First-principles data

- Ba3MgO4 (Pmmm): r²SCAN formation energy -2.67 eV/atom
- Mg3NbO5 (P1, No. 1): r²SCAN formation energy -2.89 eV/atom
- Y3Se2S (Immm, No. 71): r²SCAN formation energy -2.09 eV/atom
- V2Te3 (C2/m, No. 12), no spin: r2SCAN+rVV10 formation energy -0.35 eV/atom